Simulation summary

At the PET-MAD-S 1.6 (machine-learned potential) level, KNaPbHgCl6 [R3] shows an elastic constant C44 of 5.83 GPa, a highest zone-centre vibration of the computed cell of 246.5 cm⁻¹, an energy of mixing from K2PbHgCl6 and Na2PbHgCl6 in the R3 structure of 6.874 meV/atom, a Poisson's ratio (Hill average) of 0.405, a longitudinal speed of sound in a polycrystal of 2.949 km/s and a transverse speed of sound in a polycrystal of 1.178 km/s.

According to DFT (PBEsol), NaMgRhH6 [F-43m] has an elastic constant C44 of 34.44 GPa, a Poisson's ratio (Hill average) of 0.232, a longitudinal speed of sound in a polycrystal of 5.450 km/s, a transverse speed of sound in a polycrystal of 3.219 km/s and an elastic Debye temperature of 518.1 K.